HISS gives C on O's site next to interstitial H in monoclinic HfO2 [P21/c] (on the O site with 3 Hf neighbours at a mean 2.08 Å, net spin 0 μB at charge +3 and 1 μB at charge +2, in a metastable form at charge +2) (remark: it has rearranged away from the named sites; one charge is never the lowest (negative U); the host also self-traps holes; such values missed their lab check) an emission width at 0 K (hole capture at charge +2) of 0.53 eV.
r2SCAN ΔSCF predicts that an O atom (neighbours Zn at 1.93 Å (which has 3 O), Zn at 2.00 Å (4 O), In at 2.09 Å (5 O), In at 2.13 Å (6 O); 2.77 Å from the defect) at an O vacancy holding one H (charge +1; as H on metal; the missing O was bonded to 2 In and 2 Zn; nearest metals Zn at 1.8 Å, Zn at 2.3 Å, In at 2.5 Å, In at 2.6 Å and Zn at 2.8 Å) in amorphous In-Zn mixed oxide with a molar In-to-Zn ratio of 1:3 (remark: not checked against measurements; a learned potential made the glass; without the cell's charged background, about 0.2 eV higher per unit of positive charge) has a core-level O 1s binding-energy shift (relative to its element's mean in the defect-free film) of -0.21 eV.
r2SCAN+rVV10//rev-vdW-DF2 gives H loss from adsorbed N2H4 to give NH2NH* and H* on Ru(0001) after preadsorption of 1.9 C5H5 per nm² (surface cell area 1.59 nm²) (remark: the same calculation in rev-vdW-DF2 missed its lab check on clean surfaces' barriers; the clean surface's cell may differ in width) an energy of the transition state less that on the clean surface, both relative to the gas of 0.41 eV.
HSE06 on r2SCAN+rVV10 geometries gives a parallel bilayer of SnS2 in AbC AbC stacking (sites lettered from the bottom, anions in capitals) (remark: not checked against measurements) a valence band maximum relative to the vacuum above (at 0.32 of the way from Γ to M) of -7.374 eV, a share of the valence band maximum on layer 1 from the bottom of 50 %, a share of the valence band maximum on layer 2 from the bottom of 50 %, a conduction band minimum relative to the vacuum above (at M) of -4.972 eV, a share of the conduction band minimum on layer 1 from the bottom of 50 % and a share of the conduction band minimum on layer 2 from the bottom of 50 %.
r2SCAN+rVV10 gives wurtzite-type ZnO containing Ga at 4.17% of cation sites and charge-balancing cation vacancies at 2.08% of cation sites (0 GPa, Zn45Ga2O48 quasirandom supercell, single configuration, one polar domain) (remark: this method missed its lab check) a piezoelectric constant d33 of 13.6 pm/V, a piezoelectric constant d31 of -6.9 pm/V, a piezoelectric constant d15 of -14.2 pm/V and a piezoelectric constant d33,f of a clamped film (along c) of 6.29 pm/V.
scalar-relativistic r2SCAN gives an isolated pair of neutral Cl and Te atoms (lowest electronic state found) an energy of the next electron configuration found above the lowest (0.3 Å apart) of 0.25 eV, an energy of the next electron configuration found above the lowest (0.35 Å apart) of 0.66 eV, an energy of the next electron configuration found above the lowest (0.4 Å apart) of 0.20 eV, an energy of the next electron configuration found above the lowest (0.45 Å apart) of 0.79 eV, an energy of the next electron configuration found above the lowest (0.5 Å apart) of 0.44 eV and an energy of the next electron configuration found above the lowest (0.7 Å apart) of 0.64 eV.
r2SCAN+rVV10//rev-vdW-DF2 gives the reaction Me-amd* → CH3NC(CH3)NCH2* + H* on Al/Ir-terminated IrAl(110) (Me-amd: N,N'-dimethylacetamidinate) (remark: the same calculation in rev-vdW-DF2 missed its lab check) an activation barrier from the adsorbed reactant of 0.64 eV.
rev-vdW-DF2 predicts that the band of the antisymmetric C-H stretch of CH3 bonded to C (6 modes per cell) at the reacting site after the step Si-H* + Hf(NEtMe)4 → Si-Hf(NEtMe)3* + HNEtMe on Si(111) with 100% of its topmost atoms present as Si–H (one H each) (cell area 1.2 nm²) (remark: not checked against measurements; the product may have lower forms) has an infrared intensity (per cell, field normal to the surface) of 35 km/mol.
detailed balance with unit sticking on r2SCAN+rVV10//rev-vdW-DF2 gives Al(CH3)3 adsorbed on the Cu (111) facet (remark: the same calculation in rev-vdW-DF2 missed its lab check on binding energies) a log10 of the desorption rate constant in s⁻¹ (200 °C) of 5.1, a log10 of the desorption rate constant in s⁻¹ (300 °C) of 7.1 and a log10 of the desorption rate constant in s⁻¹ (400 °C) of 8.4.
binary-encounter-Bethe (BEB) theory on Hartree-Fock orbitals with an ωB97M-V threshold gives gaseous Ga(tBu)2 (name: bis(tert-butyl)gallium) (remark: not checked against measurements) a peak total electron-impact ionization cross section of 24.9 Å² and an electron energy at the peak of the ionization cross section of 73 eV.
r2SCAN-D4//ωB97X-D3(BJ) predicts that the gas-phase reaction e + ScCl2I → ScCl2 + I⁺ + 2e (remark: not checked against measurements; includes a large, rough spin-orbit shift) has a thermochemical threshold energy at 0 K of 14.19 eV.
r²SCAN predicts that N_O in a-InGaZnO4 (cooling rate 3 K/ps) (fourfold-coordinated O site, originally 1.85 Å from Ga, 1.96 Å from Zn, 2.16 and 2.38 Å from two In) (remark: a learned potential made the glass; not checked against measurements, and a related check on crystals missed; one site in one model) has a transition level above valence band (+1/-1) of 0.30 eV.
PBEsol (partly with r2SCAN force constants) + T-matrix and Boltzmann transport predicts that an interstitial oxygen atom (O(i)) in cubic BAs (charge state q = 0) (remark: the same calculation in r2SCAN missed its lab check; from a small supercell, whose images affect the defect strongly; rough, as an atom is too loosely held to be harmonic) has a threshold defect concentration (lowering the lattice thermal conductivity at 300 K by 10%) of 1.1e+18 cm⁻³ and a threshold defect concentration (lowering the lattice thermal conductivity at 300 K by 50%) of 1.2e+19 cm⁻³.
PBEsol on r2SCAN+rVV10 geometries gives KNbO3 crystallized in a perovskite lattice ((001) film, -2% epitaxial strain, P4mm structure, pseudocubic cell with a ≤ b) (remark: this method missed its lab check) an optical permittivity along a of 5.93, an optical permittivity along b of 5.93 and an optical permittivity along c of 4.73.
r²SCAN gives antipolar orthorhombic (Pbca) ZrO2 with Al on 6.25% of the cation sites and compensating vacancies on 1.56% of the O sites (clamped to the polar phase's (111) plane at +1% biaxial strain, in its own lowest orientation, one quasi-random Zr30Al2O63 cell) (remark: not checked against measurements) an energy relative to the polar Pca21 film of 26.7 meV per formula unit.
HSE gives oxygen-vacancy–nitrogen complex near the interface of an amorphous HfO2 film on amorphous In3GaZn2O8 (0.5 Å from interface 1 on the amorphous In3GaZn2O8 side) (remark: one site in one model; this method missed its lab check) an isotropic N-14 hyperfine coupling of the atom with the most spin (charge state +4) of 46.2 MHz.
HSE gives oxygen-site nitrogen neighboring gallium-site silicon (N(O)–Si(Ga)) in β-Ga2O3 (most stable geometry for each charge state) (remark: the pair may not be bound; the supercell may bias an open shell's anisotropy; its two charges lie on unlike sites or axes; not checked against measurements) a transition level above the valence band top at a hydrostatic volume change of -1.5% (+1/0) of 1.907 eV, a transition level above the valence band top at a hydrostatic volume change of +1.5% (+1/0) of 1.931 eV, a transition level above the valence band top at -2% biaxial strain in the (001) plane (+1/0) of 1.855 eV, a transition level above the valence band top at +2% biaxial strain in the (001) plane (+1/0) of 1.898 eV, a transition level above the valence band top at -1% strain under uniaxial stress along [100] (+1/0) of 1.936 eV and a transition level above the valence band top at +1% strain under uniaxial stress along [100] (+1/0) of 1.900 eV.
r²SCAN gives wurtzite Al0.67Sc0.33N with Zn on 8.33% of the cation sites and Ti on 8.33% of the cation sites (stress-free, one quasi-random Al24Sc16Ti4Zn4N48 cell) (remark: the same calculation in r2SCAN+rVV10 missed its lab check; functionals disagree widely) an electromechanical coupling kt² of 25.4 %.
RPBE predicts that the Σ7 (21-30) twin boundary in WC-type MoP (remark: not checked against measurements) has a grain boundary energy of 1.028 J/m².
optB88-vdW//rev-vdW-DF2 gives CH3N(C)CH2CN(CH3)CH3 adsorbed on Ni(111) (remark: the same calculation in rev-vdW-DF2 missed its lab check) a formation energy (against CH4(g), NH3(g) and H2(g)) of 5.80 eV.
PBE0-D3(BJ)//ωB97X-D3(BJ) predicts that the gas-phase dissociative ionization e⁻ + Sn(SH)4 → Sn(SH)3 + SH⁺ + 2 e⁻ (remark: not checked against measurements) has a thermochemical threshold energy at 0 K of 13.18 eV.
transition-state theory on ωB97M-V//r2SCAN+rVV10 predicts that the reaction [C5H5N]H* + HfCl4 → [C5H5N]HfCl3* + HCl at a full inhibitor layer of pyridine (bound by pyridine + H* → C5H6N*; 1.4 per nm²) on a-TiO2 (4.1 OH/nm²) (1.46 nm² surface unit cell, gas-phase pressure of 10 Pa) (remark: not checked against measurements; a lower path may exist; an unconfirmed saddle; one patch of a glass that a learned potential made; the reference layer relaxed to a lower form; with estimated vibrations) has a log10 of the net rate per site in s⁻¹, ignoring competing reactions (150 °C) of -7.4, a log10 of the net rate per site in s⁻¹, ignoring competing reactions (250 °C) of -3.5 and a log10 of the net rate per site in s⁻¹, ignoring competing reactions (350 °C) of -0.9.
r2SCAN-D4//rev-vdW-DF2 gives solid C4H9F3Ge (SMILES [CH3][Ge]([CH3])([CH3])[C](F)(F)F) (molecular crystal, P21/m symmetry, primitive-cell Z = 2, hypothetical structure with the Si analogue as template) (remark: the same calculation in rev-vdW-DF2 missed its lab check on differences between like compounds; melting and decomposition are ignored) a log10 of the vapor pressure in Pa (-100 °C) of -0.2, a log10 of the vapor pressure in Pa (-50 °C) of 3.0, a log10 of the vapor pressure in Pa (0 °C) of 5.0, a log10 of the vapor pressure in Pa (25 °C) of 5.8 and a sublimation temperature at a vapor pressure of 1 Torr of 207 K.
r2SCAN with semicore states predicts that an O atom (bonded to 3 Ga at 1.83 to 2.02 Å) in amorphous In-Ga mixed oxide with a molar In-to-Ga ratio of 1:2 (pristine, quenched model 1) (remark: such values missed their lab check; a learned potential made the glass) has a quadrupole coupling C_Q of ¹⁷O of 5.19 MHz.